compound  symmetry  theory  bulk elastic modulus [GPa]
Rb2CaYbBi2  P-4m2  r²SCAN+rVV10  19
monoclinic double perovskite Sr2HoTaO6  -  r2SCAN  153